spinel MgGa2O4 in Fd-3m, neutral Mg_Ga defect, 28 atoms/cell by PBE (remark: doubtful) → net spin moment of the cell 0.996 μB
Cd2Al4S7O in R3m by LDA → hole mass (harmonic mean over directions) 0.774 m_e
ScHfCu2 in P4/mmm by PBEsol → lattice constant a 3.194 Å, lattice constant c 6.461 Å, density 8.829 g/cm³, mean distance to the nearest neighbour 2.763 Å, shortest distance between two atoms 2.748 Å
delafossite PdCoO2 in R-3m, (11-20) surface, 4.2 Å film by PBEsol → surface energy 1.7 J/m²
ordered Mg0.5Zn0.5Rh2O4 in F-43m by HSE06 (remark: doubtful: the step to a band edge, which was taken from another method's bands, may not hold here) → calculated band gap 2.9 eV
ordered In0.5Al0.25Ga0.25As0.75Sb0.25 in Pmm2 by PBEsol → density 5.218 g/cm³, mean distance to the nearest neighbour 2.543 Å, lattice constant a 4.236 Å, lattice constant b 8.454 Å, lattice constant c 5.978 Å, mean distance from Ga to its 4 nearest neighbours 2.560 Å
LiNbO3-type LiTaO3, neutral Li_Ta defect, 40 atoms/cell by PBE → mean outward shift of the defect site's first shell of neighbours 0.117 Å, largest shift of a host atom 0.280 Å
TaNb3CN3 in Pmm2 by PBEsol → lattice constant a 2.853 Å, lattice constant b 2.959 Å, lattice constant c 10.22 Å
Cs8N2BrCl in F-43m by MACE-MPA-0 (machine-learned potential) → energy of formation -0.3 eV per atom
BaTaSbO6 in P312, (11-20) surface plane, 8.1 Å thick layer by HSE06@PBE → calculated smallest direct gap 4.178 eV
ordered HfSi0.25Ge0.75O4 in P-43m by PBEsol (remark: doubtful) → hole mass (harmonic mean over directions) 2.598 m_e
Ta2O5 in Pmmn, (0 1 0) surface plane, 13.0 Å thick layer by PBE → calculated band gap 1.1 eV [experiment: bulk Ta2O5 (phase not stated): band gap 4.2 eV (300 K)]
ordered PdTe1.75S0.25 in R3 by PET-OMat-S (machine-learned potential) → energy of formation -0.3 eV per atom
Ga6As5N in P31m by r2SCAN → energy of mixing from GaN and GaAs in the P63mc structure 91.51 meV/atom
LaBi2 in Cmce, (110) surface, 4.6 Å film by r2SCAN → work function 4.1 eV
CdAl2S4 in I-4, Si_Al defect (site 1 of 2), 1 out of 10 by PET-OMat-S (machine-learned potential) → substitution energy 1.8 eV
ordered AgBr0.5I0.5 in C2/m, (1 0 0) surface plane, 12.8 Å thick layer by PBE (remark: doubtful: the cells may differ in a second way, such as a distortion that only some of them made, so their differences needn't come from the stated change) → surface energy 0.0 J/m²
WMo2S2Se4 in Cm, freestanding sheet, 2 ML by PBE+D3(BJ) (remark: doubtful) → mean electron mass 0.72 electron masses
Zn3GeO4 in R3m by rev-vdW-DF2 → lattice constant a 3.369 Å, lattice constant c 30.69 Å
InGa2Al2As5 in I-4m2, (100) surface, 8.1 Å film by revPBE+D3(BJ) (remark: doubtful: it includes the strain energy of another functional's geometry) → surface energy 0.9 J/m²
ordered Zr0.25Ti0.75O2 in Cm by HSE06 → calculated widest gap near the Fermi level 3.746 eV, calculated gap between filled and empty levels 3.746 eV
InN by PBE → calculated widest gap near the Fermi level 0.204 eV, calculated gap between filled and empty levels 0.000 eV [experiment: band gap 0.7 eV (wurtzite, 298 K, approximate)]
TlPb in R-3m, Ga_Tl defect, 12.5% Ga-doped by LDA → density of states within about 0.4 eV of the Fermi level 0.461 states/eV per atom
MgCuZn2O4 in Pm by SevenNet-0 (machine-learned potential) → energy of formation -1.5 eV per atom